Formula; Symmetry; Case; observed; Functional; Remark; CBM effective mass [m_e]
cesium rhodium fluoride (Cs3RhF6); C2/m; uniaxial strain ε = +2% along [010]; -; PBEsol; doubtful; 2.18
Ag3SnF7; R3m; -; -; LDA; -; 0.44
CSe2; P42/mnm; at 1.5 GPa; -; r²SCAN+D3(BJ); doubtful; 0.75
sodium scandium selenide (NaScSe2); P3m1; cell parameters taken from CuScSe2; -; TASK; doubtful; 1.24
krypton; Fm-3m; +3% biaxial strain parallel to (111); unstrained Kr (solid, Fm-3m): electron mass 0.5 m_e (from Wannier series of methyl iodide impurity, impurity absorption spectra); HSE06+D3; -; 0.53
C12H14Cl2P2O8; P-1; -; -; HSE06+D3(BJ); doubtful; 2.63
As2 Cs1 Mg3 P1 Zn1; Pmm2; -; -; r²SCAN; -; 0.29
Mg2CuAlSe4; I-4; at 6 GPa; -; r²SCAN; -; 0.21
Ag2ZnSiS4; Pc; +3% uniaxial strain along [010], other dimensions held; -; HSE06; -; 0.23
CuGa2PS2; I-4m2; +3% uniaxial strain along [001]; -; PBEsol; -; 0.12
lithium scandium aluminum oxide (Li2ScAlO4); R-3m; -; -; r²SCAN; -; 0.60
wurtzite GaP; P63mc; -; GaP (F-43m): electron mass 0.25 m_e (n-type, cyclotron mass, B along [100], pulsed-field cyclotron resonance); r²SCAN; doubtful; 0.19
magnesium silver titanium selenide (MgAg2TiSe4); I-4; -; -; BEEF-vdW; doubtful; 1.08
yttrium scandium gallium nitride (YScGaN3); Imm2; under an applied pressure of 5 GPa; -; PBEsol; -; 0.33
SiH3F; P21/c; -; -; HSE06+D3; -; 1.23
In1 Mg2 O6 Sb1; R3; -; -; optPBE-vdW; -; 0.31
Ga-Al-Bi compound GaAl2Bi3; P3m1; -; -; MGGAC; -; 0.02
Bi1 Ge1 La1 N2 O2; P3m1; -; -; PBEsol; -; 0.80
C2H6Hg; P21/c; under an applied pressure of 0.5 GPa; -; LDA; doubtful; 1.57
Ga2Al4P3Sb3; P-4m2; -3.6% biaxial strain in the (001) plane, other dimensions held; -; HSE12s; -; 0.26
magnesium cadmium mercury telluride (Mg4CdHgTe6); P1; -; -; HSE06; -; 0.17
La2 O12 Sr2 W2 Zn1; R-3m; -; -; PBEsol; -; 1.66
AlCuS2; R-3m; -; AlCuS2 (I-42d): electron mass 0.12 m_e (single crystal, exciton reflectivity analysis); mBEEF; -; 0.41
SnMg2S3; P3m1; -; -; PBEsol; -; 0.66
Cd1 O2 S12 Si4 Sr4 Zn1; P-4; uniaxial strain ε = +1% along [100]; -; HSE06; -; 0.36
ZnGeF6; P-31c; -; -; GLLB-SC; -; 0.59
LiC2N3; Cmcm; -; -; HSE06+D3(BJ); doubtful; 0.97
Au1 K3 Na2 O2 Te1; P-4m2; +2% biaxial strain parallel to (001); -; HLE17; -; 0.65
GeSSe; Ima2; -; -; PBEsol+D3; -; 0.44
SnSi3O8; Immm; -2.25% uniaxial strain along [100]; -; LAK; -; 0.37
Ge1 N8 Pb1 Si4; I-4; -; -; GFN1-xTB (tight binding); -; 0.85
calcium indium oxide (Ca3In2O6); I4/mmm; -; -; r²SCAN; -; 0.33